r²SCAN run on Cu3Se2Br (Cc, No. 9) finished: mean atoms-in-molecules (AIM) charge on Cu = 0.53 e, mean atoms-in-molecules (AIM) charge on Se = -0.54 e, mean atoms-in-molecules (AIM) charge on Br = -0.50 e
r²SCAN run on SrMg3Ag2 (C2/m, No. 12) finished: bare intraband plasma frequency ħω_p = 4.73 eV, lowest principal unscreened plasma frequency = 3.71 eV, lowest-energy plasmon = 9.32 eV, Q_LSP (−ε′/ε″) at 633 nm = 2.3, percentage of solar radiation absorbed by an opaque slab = 18 %, daylight transmission at 10 nm thickness = 43 %
r²SCAN run on Y2Cu3Ga5 (P-4m2, No. 115) finished: Vzz(Y) = 2.75 ×10²¹ V/m², ηQ(Y) = 0.69
r²SCAN run on Sc6PdAg5 (Cmmm, No. 65) finished: occupation n_3d per Sc atom = 1.8, centroid of the occupied Sc 3d PDOS (EF = 0) = -1.84 eV, occupation n_4d per Pd atom = 9.3, centroid of the occupied Pd 4d PDOS (EF = 0) = -3.54 eV, occupation n_4d per Ag atom = 9.7, centroid of the occupied Ag 4d PDOS (EF = 0) = -5.40 eV
r2SCAN+rVV10 run on AuIn2Te4 (P3m1) finished: intensity reflection coefficient at 450 nm = 35 %, intensity reflection coefficient at 550 nm = 34 %, intensity reflection coefficient at 633 nm = 32 %, intensity reflection coefficient at 650 nm = 31 %
r²SCAN run on SrBi2IrO6 (P21/c) finished: mean atomic spin moment of iridium including its induced spin density = 1 μ_B
r²SCAN run on Sc6As3SeS2 (C2/m, No. 12) finished: dNN(Sc–As) = 2.65 Å, dNN(Sc–S) = 2.67 Å, dNN(Sc–Se) = 2.75 Å
r²SCAN run on CaYPt4Si4 (P4mm, No. 99) finished: bare intraband plasma frequency ħω_p = 4.77 eV, lowest principal unscreened plasma frequency = 2.34 eV, lowest-energy plasmon = 18.35 eV, Q_LSP (−ε′/ε″) at 633 nm = 0.59, percentage of solar radiation absorbed by an opaque slab = 39 %, daylight transmission at 10 nm thickness = 40 %